Simulation summary

| compound | case | theory | remark | thermodynamic charge transition level ε(+1/0) relative to the valence band maximum of monolayer WSe2 [eV] | transition level below conduction band of monolayer WSe2 (+1/0) [eV] | E(+1/0) − E_V, with E_V of amorphous HfO2 [eV] | depth of the (+1/0) defect level below the conduction band edge of amorphous HfO2 [eV] |
|---|---|---|---|---|---|---|---|
| an O dangling bond (backed by one Hf) near the interface of amorphous HfO2 on monolayer WSe2 | 1.3 Å into the amorphous HfO2 from interface 1 | HSE06+D3(BJ) | one site in one model; a metastable level; this method missed its lab check | 0.34 | 1.41 | 2.70 | 2.85 |